Within r2SCAN+D3(BJ), C2N4O4Se3 (C2/c, No. 15) is found to have an electron effective mass m* of 2.11 mₑ. Cu2SnTe3 (Cmc21, No. 36) ((001)-plane biaxial strain: +2%, cell clamped out of plane) was studied in MACE-MPA-0 (machine-learned potential), where its strain energy per atom equals 6.753 meV/atom and its average in-plane stress (tensile positive) equals 1.747 GPa.